Computed values

| formula | method | d_reactant(Ba-Cl), leaving ligand [Å] | total bond order to the leaving ligand (Wiberg-Mayer analysis) | relaxed force constant of the dissociating bond [N/m] | Bader charge of the leaving ligand in the reactant [e] | unrelaxed electronic dissociation energy [kJ mol⁻¹] |
|---|---|---|---|---|---|---|
| the gas-phase reaction BaCl2 → BaCl + Cl | PBE0-D3(BJ) | 2.717 | 0.34 | 116 | -0.80 | 482 |